First-principles data

Crystal, System, Functional, Result
sixth transition state in the aqueous cleavage of the Si-H bond of SiH(NH2)2-H (a cluster model of hydrogen-rich nitride or polysilazane) by water, "3 further explicit waters, in pure water, associative path; at this point: H transfer", B3LYP-D4/C-PCM, Si(central)–H(leaving) bond length 3.492 angstrom; modulus of the imaginary frequency ω_i 1268 1/cm
SiH(CH₃)₃ + CH₃CH₂OH → Si(CH₃)₃(OCH₂CH₃) + H₂ protolysis transition state in the gas phase, along the singlet reaction coordinate, ωB97X-D3(BJ), interatomic distance R(Si-H) of the cleaving bond 1.80 angstrom; bond order (Mayer) of the Si–H bond undergoing cleavage 0.57; interatomic distance R(H-O) of the cleaving bond 1.08 angstrom; bond order (Mayer) of the H–O bond undergoing cleavage 0.59; Si···O separation in the nascent bond 1.92 angstrom; Mayer bond order between the bond-forming Si and O atoms 0.56
first transition state in the aqueous cleavage of the Si-H bond of SiH2(GeH3)-H (a cluster model of SiGe) by water (helped by NH3), "3 further explicit waters, etchant at 1 mol/L, associative path; at this point: Si-O forms and H transfer", B3LYP-D4/C-PCM, Si(central)–H(leaving) bond length 1.486 angstrom; modulus of the imaginary frequency ω_i 138 1/cm; interatomic distance r(Si-O) for the developing bond 2.297 angstrom; angle between the incoming and leaving groups at the reaction center 81 degrees
gas-phase abstraction SiH(N(CH3)2)3 + NH2 → Si(N(CH3)2)3 + NH3, -, ωB97X-D3(BJ), "Si–H interatomic distance for the bond that reacts in the first reactant 1.49 angstrom; Mayer's bond order for the reacting silicon-hydrogen bond in the first-listed reactant 0.97; q(Si) (Hirshfeld, reactant 1) 0.41 e"
"intermediate in the aqueous oxidation of the Si-H bond of Si(OH)-H on an edge of a ten-atom cage cut from silicon and capped with H, as on a (100) face (a cluster model of silicon) by H2O2 with F⁻", "3 further explicit waters, etchant at 1 mol/L, its parts already together, multistep oxidation; at this point: adduct", B3LYP-D4/C-PCM, Si(central)–H(leaving) bond length 1.506 angstrom